crystal; symmetry; case; method; result; expt.
As; P63/mmc; -; PBE+D3(BJ); relative energy vs. the Pm3̄m polymorph 164.7 meV per atom; -
AlN; F-43m; +1.6% biaxial strain in the (001) plane; r2SCAN; calculated band gap Eg 3.75 eV; unstrained AlN (zinc blende, F-43m): band gap 5.34 eV (indirect)
cubic GeSi₇; P4̄3m; -; PBE; volume per atom 20.8 Å³/atom; -
rutile tantalum dioxide; P4₂/mnm; -0.5% biaxial strain in the (001) plane; r2SCAN; "unit cell dimension a 4.949 Å; c-axis length 2.865 Å; mass per unit volume 10.08 g cm⁻³; average nearest-neighbor distance ⟨dNN⟩ 1.995 Å; distance from oxygen to the closest atom in its first coordination shell 1.995 Å; distance from oxygen to the furthest atom in its first coordination sphere 2.078 Å"; unstrained TaO2 (tetragonal, P42/mnm): a = 4.709, c = 3.065 Å, density 10 g/cm³ (298 K)